{"compound": "Hf3C2N", "system": "(001) film, about 14 Å thick, with B for the outermost C", "method": "optB88-vdW", "density of electronic states g(E) within roughly 0.2 eV on either side of the Fermi level [states/eV per atom]": 0.318}
{"compound": "TaMoS4", "space_group": "Pmmn, #59", "system": "two-dimensional crystal, 2 layers", "method": "LDA", "density of electronic states g(E) within roughly 0.2 eV on either side of the Fermi level [states/eV per atom]": 0.453}
{"compound": "LuIn3", "space_group": "Pm-3m, #221", "method": "PBEsol", "density of electronic states g(E) within roughly 0.2 eV on either side of the Fermi level [states/eV per atom]": 0.421}
{"compound": "α-Sn", "system": "(110) slab, 14.1 Å film, hydrogen-capped", "method": "PBE", "remark": "doubtful", "density of electronic states g(E) within roughly 0.2 eV on either side of the Fermi level [states/eV per atom]": 0.015}
{"compound": "L11 PtCu", "space_group": "R-3m", "method": "r2SCAN", "density of electronic states g(E) within roughly 0.2 eV on either side of the Fermi level [states/eV per atom]": 0.394, "mean Fermi speed [10⁵ m/s]": 7.916}
{"compound": "fcc Ir", "space_group": "Fm-3m, #225", "system": "(001) slab, 7.7 Å film", "method": "AM05", "density of electronic states g(E) within roughly 0.2 eV on either side of the Fermi level [states/eV per atom]": 1.525}
{"compound": "TaWSi4", "space_group": "Cmmm, #65", "system": "(010) slab, 8.0 Å film", "method": "optB86b-vdW", "density of electronic states g(E) within roughly 0.2 eV on either side of the Fermi level [states/eV per atom]": 0.383}
{"compound": "TaSnTe4", "space_group": "P2/m", "system": "sheet, 2 layers", "method": "vdW-DF-cx", "density of electronic states g(E) within roughly 0.2 eV on either side of the Fermi level [states/eV per atom]": 0.328}
{"compound": "CoRu", "space_group": "Cmcm, #63", "system": "(001) slab, 7.8 Å film", "method": "PBEsol", "density of electronic states g(E) within roughly 0.2 eV on either side of the Fermi level [states/eV per atom]": 1.484, "spin polarisation of the electronic states near the Fermi level [%]": -5.68, "largest local magnetic moment (spin contribution) [Bohr magnetons]": 1.331}
{"compound": "PdSn", "system": "slab model of the (010) surface, about 8 Å thick, with Au for the outermost Pd", "method": "LDA", "density of electronic states g(E) within roughly 0.2 eV on either side of the Fermi level [states/eV per atom]": 0.417}
{"compound": "LaIrGe3", "space_group": "I4mm, #107", "method": "r2SCAN", "density of electronic states g(E) within roughly 0.2 eV on either side of the Fermi level [states/eV per atom]": 0.275}
{"compound": "MgMn2Ir", "space_group": "Ama2, #40", "system": "(100) slab, 9.0 Å film", "method": "PBE", "remark": "not the ground state", "density of electronic states g(E) within roughly 0.2 eV on either side of the Fermi level [states/eV per atom]": 0.987, "spin polarisation of the electronic states near the Fermi level [%]": -17.13, "largest local magnetic moment (spin contribution) [Bohr magnetons]": 3.783}
{"compound": "Ba2PtAuAs2", "space_group": "P-6m2", "system": "(11-20) surface, 4.4 Å film", "method": "PBEsol", "density of electronic states g(E) within roughly 0.2 eV on either side of the Fermi level [states/eV per atom]": 0.381}
{"compound": "L12 Ni3Ga", "system": "(111) slab, 6.2 Å film", "method": "PBE", "density of electronic states g(E) within roughly 0.2 eV on either side of the Fermi level [states/eV per atom]": 1.081, "spin polarisation of the electronic states near the Fermi level [%]": -49.57, "largest local magnetic moment (spin contribution) [Bohr magnetons]": 0.348}
{"compound": "CuScAsCl", "space_group": "R3m", "system": "sheet, 1 layer", "method": "optB88-vdW", "density of electronic states g(E) within roughly 0.2 eV on either side of the Fermi level [states/eV per atom]": 0.990}
{"compound": "BeCoNiGe", "space_group": "F-43m, #216", "system": "(110) slab, 3.9 Å film", "method": "PBE", "density of electronic states g(E) within roughly 0.2 eV on either side of the Fermi level [states/eV per atom]": 0.591, "largest local magnetic moment (spin contribution) [Bohr magnetons]": 0.002}